Computed values

When tetragonal Zr2TaNbNi4Ge8 [I4mm] is calculated with DFT (r2SCAN) (remark: doubtful: the cells may be in different spin or electronic states, so their differences needn't come from the stated change), the enthalpy of mixing ΔH_mix from the P4mm end members ZrNbNi2Ge4 and ZrTaNi2Ge4 is 5.352 meV per atom.
When V_Sn^{0} (site 1 of 5) in monoclinic PdAu3Cu3Sn5 intermetallic [Cm] (simulation box of 36 atoms) is calculated with DFT (PBEsol) (remark: doubtful: a label or description may not fit the structure that was computed), the density of states N(E) averaged over approximately EF ± 0.4 eV is 0.418 states/eV per atom.
When orthorhombic Sc2Mn3Cd4 intermetallic [Fmmm] is calculated with DFT (r2SCAN), the density of states N(E) averaged over approximately EF ± 0.4 eV is 0.715 states/eV per atom, the spin polarisation in the vicinity of the Fermi level is -37.59 % and the largest atomic spin magnetic moment is 3.856 μB.
When Ag substituting for Ir in ScIr2In [P4/mmm] (1 in 16) is calculated with SOGGA11, the density of states N(E) averaged over approximately EF ± 0.4 eV is 0.291 states/eV per atom.
We ran HISS on the (110) surface plane of tetragonal Nb3Au intermetallic [P4/mmm] (4.8 Å slab) and found that its work function is 4.30 eV.
We ran PBE0 on orthorhombic In7NP3As3 [Imm2] and found that its theoretical width of the largest electronic gap close to EF is 0.957 eV and its theoretical energy of the lowest unoccupied state relative to the highest occupied state is 0.957 eV.
We ran PET-OMat-S+D3(BJ) (machine-learned potential) on a neutral S vacancy (site 1 of 5) in TiPt4S10 [P-3m1] (45-atom cell, from the pure elements) and found that its formation energy E_f is 2.19 eV.
We ran DFT (r2SCAN) on Br substituting for O (6-fold site) in Ca2Ga2O5 [Ima2] (1 in 20) and found that its cell length a is 14.66 Å, its lattice parameter b is 6.106 Å, its cell parameter along the c axis is 5.425 Å and its relative change in mean atomic volume is 11.61 %.
When Al_In in trigonal Hf2Pd3In intermetallic [P-3m1] (1 of 6 replaced) is calculated with hybrid DFT (HSE06), the density of states N(E) averaged over approximately EF ± 0.4 eV is 0.455 states/eV per atom.
We ran hybrid DFT (HSE06) on MnFeCo3PtNi2 [P2/m] and found that its density of states N(E) averaged over approximately EF ± 0.4 eV is 0.360 states/eV per atom, its spin polarisation in the vicinity of the Fermi level is -40.38 % and its largest atomic spin magnetic moment is 4.053 μB.
We ran WC on the (110) cubic SnSSe surface [F-43m] (9.4 Å slab) and found that its valence band maximum below the vacuum level is 5.53 eV.
We ran hybrid DFT (HSE06) on a neutral Sc-on-Fe antisite in ScMnFe4 [F-43m] (24-atom cell) and found that its density of states N(E) averaged over approximately EF ± 0.4 eV is 0.575 states/eV per atom, its spin polarisation in the vicinity of the Fermi level is -55.80 %, its net magnetic moment of the simulation cell (spin only) is 50.97 μB and its largest atomic spin magnetic moment is 4.047 μB.
We ran HSEsol on a (001) film of NaSbS2 (about 11 Å thick, with Tl for the outermost Na) and found that its electron affinity is 3.81 eV.
When Bi_Sc (next to 3 Si and 3 Te) in rhombohedral Sc8Si3Te4Se [R-3m] (1 of 16 replaced) is calculated with DFT (r2SCAN), the cell length a is 8.031 Å, the cell parameter along the c axis is 20.18 Å, the average nearest-neighbor distance at the 6-coordinate dopant site is 3.028 Å and the relative change in mean atomic volume is 1.891 %.
When rhombohedral CaAg2Ga intermetallic [R-3m] is calculated with DFT (LDA), the density of states N(E) averaged over approximately EF ± 0.2 eV is 0.379 states/eV per atom and the average band velocity magnitude at EF is 8.547 10⁵ m/s.
We ran DFT (PBEsol) on tetragonal Hf3TaMn2Au18 intermetallic [I4mm] and found that its magnetic moment per atom is 0.38 μB/atom.